wurtzite ZnO [P63mc], Al on Zn's site next to Na on Zn's site, charge 0, atom: Na with 4 O at 2.16 to 2.23 Å, part of the defect | PBEsol ΔSCF on r2SCAN geometries (remark: such values missed their lab check, which had only other elements) | core-level Na 1s binding-energy shift (relative to Na on Zn's site at charge -1) 0.54 eV
Si-I, Al-Na pair (Al_Si–Na_i), charge 0, atom: Na with 1 Al at 2.53 Å and 9 Si at 2.53 to 2.79 Å, part of the defect | HSE06 ΔSCF on r2SCAN geometries (remark: such values missed their lab check, which had only other elements; one k-point can split like atoms by about 0.3 eV) | core-level Na 1s binding-energy shift (relative to interstitial Na at charge +1) -0.50 eV